DFT results

V5Mo7 (100) (C2/m), t_film = 12.9 Å
functional: HSE12s
remark: doubtful: it includes the strain energy of another functional's geometry
surface formation energy: 3.24 J/m2

Ag5Cu2 (C2/m), (100) surface, 4.7 Å film
functional: r²SCAN
surface formation energy: 1.16 J/m2

HgZn2SSe2 (010) (Imm2), t_film = 6.1 Å
functional: HISS
remark: doubtful: it includes the strain energy of another functional's geometry
surface formation energy: 0.39 J/m2

YNb2B6 (10-10) (P6/mmm), t_film = 9.4 Å
functional: r²SCAN
surface formation energy: 3.73 J/m2

Ni3Si4 (010) (C2/m), t_film = 9.0 Å
functional: HSE06
remark: doubtful: it includes the strain energy of another functional's geometry
surface formation energy: 1.81 J/m2

KLiO (110) (Cmce), t_film = 12.8 Å
functional: GAM
remark: doubtful: it includes the strain energy of another functional's geometry
surface formation energy: 0.36 J/m2

VAu (P21/m), (010) surface, 6.9 Å film
functional: HSEsol+SOC
remark: doubtful: it includes the strain energy of another functional's geometry
surface formation energy: 1.65 J/m2

La5PAs4 (010) (Immm), t_film = 9.1 Å
functional: r²SCAN
surface formation energy: 0.64 J/m2